Simulation summary

formula & space group & system & theory & result \\
\hline
Sc3ZrRu2 & #123 & - & r²SCAN & imaginary part of the interband dielectric function at 0.5 eV 57; imaginary part of the interband dielectric function at 0.75 eV 33; imaginary part of the interband dielectric function at 1 eV 29; imaginary part of the interband dielectric function at 1.25 eV 30; imaginary part of the interband dielectric function at 1.5 eV 21; imaginary part of the interband dielectric function at 2 eV 18 \\
Y6ZnSn2 & #189 & 119Sn Mössbauer effect & r²SCAN & δIS (Sn, rel. to CaSnO3 or SnO2) 1.75 mm/s; Sn Mössbauer ΔEQ -0.39 mm/s; EFG tensor eigenvalue Vzz for Sn 4.76 ×10²¹ V/m²; η of the EFG at Sn 0.00 \\
Y2HfPt9 & #123 & - & r²SCAN & unscreened Drude plasma energy 4.05 eV; smallest principal Drude plasma energy ħω_p 3.94 eV; ħω of the lowest plasmon 13.06 eV; absorptance averaged over the solar spectrum in the opaque limit 45 %; light transmittance τv of a 10 nm layer 10 %; width of the hyperbolic frequency range 0.00 eV \\
Ag4Zn5Sn & #71 & - & r²SCAN & imaginary part of the interband dielectric function at 3 eV 12; imaginary part of the interband dielectric function at 5 eV 3.5 \\